Computed values

Formula; Case; Functional; Remark; C_Q(⁶⁷Zn) [MHz]
InGaZnO4 in a low-density amorphous state at 4.75 g/cm³; "Zn atom (bonded to 4 O; 2.50 Å from the defect) at interstitial H (charge -1; as a hydroxyl; nearest metals Zn at 2.5 Å, In at 2.6 Å, Zn at 2.6 Å, In at 3.0 Å and Zn at 3.0 Å)"; HSE06 on r2SCAN geometries; "such values missed their lab check; a learned potential made the glass; it may ionize in a larger cell; metals trap two of the electrons, and in HSE06 such forms are almost never as stable as charge +1"; -36.0